Calculated properties

The (001) surface of Ag in Fm-3m (8.3 Å film) was studied in PBE, where its density of states within about 0.2 eV of the Fermi level equals 0.281 states/eV per atom.
The (001) facet of ordered Ga0.2Al0.8 in C2/m (18.2 Å film) was studied in PBEsol, where its density of states within about 0.2 eV of the Fermi level equals 0.409 states/eV per atom.
Within PBE+D4, zinc-blende BiGa is found to have a density of states within about 0.2 eV of the Fermi level of 0.101 states/eV per atom.
Within LDA, the (100) surface of CoNi2Si6 in Immm (3.8 Å film) (remark: doubtful) is found to have a density of states within about 0.2 eV of the Fermi level of 0.305 states/eV per atom.
Within PBE, the (101) facet of Al4CuRu in P4/mmm (13.4 Å film) (remark: doubtful) is found to have a density of states within about 0.2 eV of the Fermi level of 0.426 states/eV per atom.
Within PBEsol, the (0001) facet of Ag2Li in P-3m1 (6.9 Å film) is found to have a density of states within about 0.2 eV of the Fermi level of 0.306 states/eV per atom.
Within LDA, NiCoGeSi in P2_1 is found to have a density of states within about 0.2 eV of the Fermi level of 0.449 states/eV per atom.
Within PBE, the (110) facet of NiSi2 in Fm-3m (3.8 Å film) is found to have a density of states within about 0.2 eV of the Fermi level of 0.348 states/eV per atom.
Within AM05, the (100) facet of PtBaSi3 in I4mm (6.6 Å film) is found to have a density of states within about 0.2 eV of the Fermi level of 0.502 states/eV per atom.
SnCuO2 in P4mm was studied in rev-vdW-DF2, where its density of states within about 0.2 eV of the Fermi level equals 0.432 states/eV per atom and its mean Fermi velocity equals 3.287 10⁵ m/s.
Within PBEsol, the (101) facet of θ-CuAl2 in I4/mcm (3.8 Å film) is found to have a density of states within about 0.2 eV of the Fermi level of 0.526 states/eV per atom.
The (11-20) facet of θ-TaN (8.8 Å film) was studied in r²SCAN, where its density of states within about 0.2 eV of the Fermi level equals 0.476 states/eV per atom.
Within PBEsol, WGeSi in I4mm is found to have a density of states within about 0.2 eV of the Fermi level of 0.158 states/eV per atom, a mean Fermi velocity of 5.011 10⁵ m/s, a shear modulus (Hill average) of 167.4 GPa, a Young's modulus (Hill average) of 397.7 GPa, an elastic constant C11 of 385.4 GPa and an elastic constant C12 of 137.1 GPa.
Within r2SCAN+rVV10, the (110) surface of B2 TiRu in Pm-3m (6.5 Å film) is found to have a density of states within about 0.2 eV of the Fermi level of 0.658 states/eV per atom.
Within LDA, the (111) surface of YB6 in Pm-3m (7.0 Å film) (remark: doubtful) is found to have a density of states within about 0.2 eV of the Fermi level of 0.098 states/eV per atom.
The (100) surface of SrCu2Sb2 in P4/nmm (6.8 Å film) was studied in r2SCAN+D4 (remark: doubtful), where its density of states within about 0.2 eV of the Fermi level equals 0.362 states/eV per atom.